Calculated properties

| compound | space group | theory | result |
|---|---|---|---|
| orthorhombic Ti3SiN | Cmcm, orthorhombic | r2SCAN | r2SCAN full-QHA average linear CTE at 300 K 7.3 ppm/K; fraction of the positive contribution to thermal expansion canceled by modes with negative Grüneisen parameters at 300 K (r2SCAN) 0.00 % |
| CCTO (Ti4Cu3CaO12) | - | r2SCAN | r2SCAN full-QHA average linear CTE at 300 K 11.8 ppm/K; fraction of the positive contribution to thermal expansion canceled by modes with negative Grüneisen parameters at 300 K (r2SCAN) 0.00 % |
| orthorhombic NiPdTe (nickel palladium telluride) | Pnma, orthorhombic | r2SCAN | r2SCAN full-QHA average linear CTE at 300 K 18.7 ppm/K; fraction of the positive contribution to thermal expansion canceled by modes with negative Grüneisen parameters at 300 K (r2SCAN) 0.00 % |
| cubic La3In5O12 (lanthanum indium oxide) | Ia-3d, cubic | r2SCAN | r2SCAN full-QHA average linear CTE at 300 K 7.9 ppm/K; fraction of the positive contribution to thermal expansion canceled by modes with negative Grüneisen parameters at 300 K (r2SCAN) 1 % |
| tetragonal HfMoN (hafnium molybdenum nitride) | P4/nmm, tetragonal | r2SCAN | r2SCAN full-QHA average linear CTE at 300 K 5.9 ppm/K; fraction of the positive contribution to thermal expansion canceled by modes with negative Grüneisen parameters at 300 K (r2SCAN) 0.00 % |
| cubic Y3Ni6Ge2 (yttrium nickel germanide) | Im-3m, cubic | r2SCAN | r2SCAN full-QHA average linear CTE at 300 K 14.6 ppm/K; fraction of the positive contribution to thermal expansion canceled by modes with negative Grüneisen parameters at 300 K (r2SCAN) 0.00 % |
| stannite SnBeCu2S4 | - | r2SCAN | r2SCAN full-QHA average linear CTE at 300 K 10.0 ppm/K; fraction of the positive contribution to thermal expansion canceled by modes with negative Grüneisen parameters at 300 K (r2SCAN) 2 % |
| orthorhombic Ta-W compound TaW3 | Immm, orthorhombic | r2SCAN | r2SCAN full-QHA average linear CTE at 300 K 4.7 ppm/K; fraction of the positive contribution to thermal expansion canceled by modes with negative Grüneisen parameters at 300 K (r2SCAN) 0.00 % |
| Ta2Ge | Pnma | r2SCAN | r2SCAN full-QHA average linear CTE at 300 K 6.8 ppm/K; fraction of the positive contribution to thermal expansion canceled by modes with negative Grüneisen parameters at 300 K (r2SCAN) 0.00 % |
| trigonal Ba3ZnNb2O9 (barium zinc niobium oxide) | P-3m1, trigonal | r2SCAN | r2SCAN full-QHA average linear CTE at 300 K 11.5 ppm/K; fraction of the positive contribution to thermal expansion canceled by modes with negative Grüneisen parameters at 300 K (r2SCAN) 0.00 % |
| tetragonal HgBeS2 (mercury beryllium sulfide) | I-42d, tetragonal | r2SCAN | r2SCAN full-QHA average linear CTE at 300 K 8.3 ppm/K; fraction of the positive contribution to thermal expansion canceled by modes with negative Grüneisen parameters at 300 K (r2SCAN) 1 % |
| CrSi2-type TaGe2 | - | r2SCAN | r2SCAN full-QHA average linear CTE at 300 K 9.8 ppm/K; fraction of the positive contribution to thermal expansion canceled by modes with negative Grüneisen parameters at 300 K (r2SCAN) 0.00 % |
| orthorhombic Ca2HfO4 (calcium hafnium oxide) | Pbam, orthorhombic | r2SCAN+rVV10 | r2SCAN full-QHA average linear CTE at 300 K 9.7 ppm/K; fraction of the positive contribution to thermal expansion canceled by modes with negative Grüneisen parameters at 300 K (r2SCAN) 0.00 %; minimum eigenvalue of the thermal expansion tensor at T = 300 K calculated with r2SCAN 8.1 ppm/K; maximum directional CTE α_max (r2SCAN, 300 K) 9.9 ppm/K |
| tetragonal ZrSiS | P4/nmm, tetragonal | r2SCAN | r2SCAN full-QHA average linear CTE at 300 K 8.8 ppm/K; fraction of the positive contribution to thermal expansion canceled by modes with negative Grüneisen parameters at 300 K (r2SCAN) 0.00 %; minimum eigenvalue of the thermal expansion tensor at T = 300 K calculated with r2SCAN 7.6 ppm/K; maximum directional CTE α_max (r2SCAN, 300 K) 10.1 ppm/K |
| monoclinic Cu2ScO4 (copper scandium oxide) | C2/c, monoclinic | r2SCAN | r2SCAN full-QHA average linear CTE at 300 K 8.3 ppm/K; fraction of the positive contribution to thermal expansion canceled by modes with negative Grüneisen parameters at 300 K (r2SCAN) 0.00 % |
| monoclinic Sc5Se6 (scandium selenide) | C2/m, monoclinic | r2SCAN | r2SCAN full-QHA average linear CTE at 300 K 13.3 ppm/K; fraction of the positive contribution to thermal expansion canceled by modes with negative Grüneisen parameters at 300 K (r2SCAN) 0.00 % |
| trigonal Ti2VC3 (titanium vanadium carbide) | P-3m1, trigonal | r2SCAN | r2SCAN full-QHA average linear CTE at 300 K 6.8 ppm/K; fraction of the positive contribution to thermal expansion canceled by modes with negative Grüneisen parameters at 300 K (r2SCAN) 0.00 % |
| Nb2GaC MAX phase | P63/mmc | r2SCAN | r2SCAN full-QHA average linear CTE at 300 K 7.1 ppm/K; fraction of the positive contribution to thermal expansion canceled by modes with negative Grüneisen parameters at 300 K (r2SCAN) 0.00 % |
| YIn3S6 | P21/m | r2SCAN+rVV10 | r2SCAN full-QHA average linear CTE at 300 K 12.2 ppm/K; fraction of the positive contribution to thermal expansion canceled by modes with negative Grüneisen parameters at 300 K (r2SCAN) 0.00 % |
| tetragonal Ba3In2O6 (barium indium oxide) | I4/mmm, tetragonal | r2SCAN | r2SCAN full-QHA average linear CTE at 300 K 14.2 ppm/K; fraction of the positive contribution to thermal expansion canceled by modes with negative Grüneisen parameters at 300 K (r2SCAN) 0.00 % |
| monoclinic Sc2Ti2O7 (scandium titanium oxide) | C2/m, monoclinic | r2SCAN | r2SCAN full-QHA average linear CTE at 300 K 2.7 ppm/K; fraction of the positive contribution to thermal expansion canceled by modes with negative Grüneisen parameters at 300 K (r2SCAN) 45 % |
| hexagonal Zr-In-Sn compound Zr10In3Sn3 | P-62m, hexagonal | r2SCAN+rVV10 | r2SCAN full-QHA average linear CTE at 300 K 8.5 ppm/K; fraction of the positive contribution to thermal expansion canceled by modes with negative Grüneisen parameters at 300 K (r2SCAN) 0.00 % |
| hexagonal Hf-Nb-Ga compound Hf3Nb2Ga3 | P63/mcm, hexagonal | r2SCAN | r2SCAN full-QHA average linear CTE at 300 K 7.6 ppm/K; fraction of the positive contribution to thermal expansion canceled by modes with negative Grüneisen parameters at 300 K (r2SCAN) 0.00 %; minimum eigenvalue of the thermal expansion tensor at T = 300 K calculated with r2SCAN 6.2 ppm/K; maximum directional CTE α_max (r2SCAN, 300 K) 7.9 ppm/K |
| rhombohedral InSnO2 (indium tin oxide) | R-3m, rhombohedral | r2SCAN+rVV10 | r2SCAN full-QHA average linear CTE at 300 K 9.5 ppm/K; fraction of the positive contribution to thermal expansion canceled by modes with negative Grüneisen parameters at 300 K (r2SCAN) 1 % |